Calculated properties

crystal, symmetry, case, functional, magnetic moment [μ_B/atom]
SrMnCoAs2, I-4m2, -, DFT-PBEsol, 0.22
CoCu, P-6m2, -, DFT-r2SCAN, 0.87
CdMnO2, R-3m, at 5 GPa, DFT-PBE, 1.24
layered Li2MnO3, C2/m, -, DFT (LDA), 0.00